{"compound": "uncovered (111) face of CoSi₂ with a terminal silicon–cobalt–silicon trilayer", "system": "Al atom (bonded to 3 N, and to Co of the surface) of intact adsorbed Al(NMe2)3, 0.91 nm⁻² coverage", "method": "r2SCAN+rVV10", "d_min(Al–N) [Å]": 1.81, "largest bonded Al–N distance [Å]": 2.01, "adsorbate–surface Al–Co bond length [Å]": 2.42, "height above the topmost non-hydrogen atom of the adsorbate-free surface [Å]": 1.8}
{"compound": "bare AlN (101̄0) substrate", "system": "surface Al atom (bonded to 4 N; level with the adsorbate-free surface's top heavy atom) beside reacted F2 (split into 2 × F (on Al)), 1.08 nm⁻² coverage", "method": "r2SCAN+rVV10", "remark": "other products may be lower", "d_min(Al–N) [Å]": 1.80, "largest bonded Al–N distance [Å]": 1.97}